Task: estimate the r2SCAN result for Ag2ScF5 in Immm (remark: without LO-TO splitting).
Answer: highest zone-center phonon 523 cm-1

Q: What does vdW-DF3-opt2 give for Ru2NiAl3 in P-3m1?
A: The calculated band gap is 0.00 eV.

Task: estimate the PBEsol result for Si3C in P3m1 (at 5 GPa).
Answer: resistivity times mean free path, ρλ (in the basal plane) 11.99 10⁻¹⁶ Ω m² and resistivity times mean free path, ρλ (along c) 18.95 10⁻¹⁶ Ω m²

Task: estimate the WC result for ordered Cs0.5Rb1.5Se in P-4m2.
Answer: bulk modulus 15 GPa

Task: estimate the r2SCAN result for Ag2InBS4 in I-4 (+3% biaxial strain in the (001) plane).
Answer: energy relative to the unstrained cell 6.931 meV/atom and mean in-plane stress, positive in tension 1.791 GPa

Task: estimate the rev-vdW-DF2 result for CrB-type MoB (+1.6% biaxial strain in the (001) plane).
Answer: density of states within about 0.2 eV of the Fermi level 0.496 states/eV per atom, mean Fermi velocity 5.558 10⁵ m/s, energy relative to the unstrained cell 9.229 meV/atom and mean in-plane stress, positive in tension 8.898 GPa

Q: What does r2SCAN give for BaZn2InSn in I-4m2?
A: The density is 6.596 g/cm³, the mean distance to the nearest neighbour is 2.855 Å, the lattice constant a is 4.641 Å, the lattice constant c is 11.72 Å and the mean distance from the Zn site to its 5 nearest neighbours is 2.792 Å.

Task: estimate the PBEsol result for Ti2Nb2N3 in C2/m.
Answer: formation energy -1.47 eV/atom

Task: estimate the PBEsol+D3(BJ) result for Mg2In2O5 in R3m.
Answer: volume 13.0 Å³/atom

Q: What does r2SCAN give for In2SeCl4 in I4/mmm?
A: The hole mass (harmonic mean over directions) is 0.492 m_e.

Task: estimate the LDA result for KBaAs in P63/mmc.
Answer: calculated band gap 0.34 eV

Q: What does r2SCAN give for Ba2O8I3Br in C2?
A: The mean electronic relative permittivity is 3.715 and the long-wavelength refractive index (mean over directions) is 1.927.

Task: estimate the r2SCAN result for Na7TaO6 in R3.
Answer: static dielectric constant 11.2

Q: What does r2SCAN give for MgSiAsP in I212121 (remark: without LO-TO splitting)?
A: The highest zone-center phonon is 464 cm-1.

Q: What does HISS give for quaternary Heusler MnCoNiSn (+1% biaxial strain in the (001) plane)?
A: The density of states within about 0.2 eV of the Fermi level is 0.174 states/eV per atom, the spin polarisation near the Fermi level is 31.97 %, the largest spin moment on one atom is 4.272 μB, the energy relative to the unstrained cell is 1.467 meV/atom and the mean in-plane stress, positive in tension is 1.651 GPa.

Q: What does evGW0@r²SCAN give for Au2Cu2TiS4 in I-42m?
A: The calculated smallest direct gap is 1.322 eV.

Q: What does PBEsol give for ordered Hf0.5Ti0.5Ge2 in Amm2 (remark: without LO-TO splitting)?
A: The highest zone-center phonon is 261 cm-1.

Task: estimate the HISS result for MnCr2Se4 in P-1 (remark: doubtful).
Answer: magnetic moment 0.00 μB/atom

Q: What does r2SCAN give for TiNiSb in P63mc?
A: The resistivity from phonons at 300 K (in the basal plane) is 129.3 μΩ cm, the resistivity from phonons at 300 K (along c) is 29.29 μΩ cm, the electron-phonon coupling constant λ is 0.273 and the electrons' mean free path at 300 K is 4.715 nm.

Q: What does PBEsol give for BaCu2Si in P63/mmc (remark: without LO-TO splitting)?
A: The highest zone-center phonon is 328 cm-1.

Q: What does r²SCAN0 give for ordered Mg0.5Zn0.5S0.75Te0.25 in P3m1 (at 4 GPa)?
A: The calculated band gap is 2.13 eV.

Task: estimate the SCAN result for ordered SbSi0.75Ge0.25S in I-42m.
Answer: density of states within about 0.4 eV of the Fermi level 0.439 states/eV per atom

Q: What does PBEsol give for Rh2IrSb in I4/mmm?
A: The bulk modulus is 250 GPa.

Q: What does r2SCAN give for TiMoAlN in P-6m2?
A: The resistivity at 300 K is 60.7 μΩ cm.